Compound; Case; Functional; Remark; ¹⁷O QCC (C_Q) [MHz]; Electric field gradient asymmetry parameter
amorphous phase of InGaZnO4 (3 K/ps quench); "O atom (of a hydroxyl; neighbours In at 2.22 Å (which has 6 O), In at 2.25 Å (6 O), Zn at 2.32 Å (5 O); H at 0.976 Å; 0.98 Å from the defect) at interstitial H (charge +1; as a hydroxyl; nearest metals Zn at 2.3 Å, In at 2.7 Å, In at 2.7 Å, In at 2.8 Å and Zn at 3.0 Å)"; r2SCAN meta-GGA; "such values missed their lab check; a learned potential made the glass"; -5.57; 0.25